[ωB97M-V//r2SCAN+rVV10] bare (111) facet of bixbyite-structured In₂O₃, reaction In* + Hacac(g) → In(acac)* + H* (on O) at a top In atom (originally bonded to 5 O), surface area of 1.78 nm² per cell (remark: not checked against measurements; a state may be metastable): reaction energy ΔE for taking up the ligand = -2.38 eV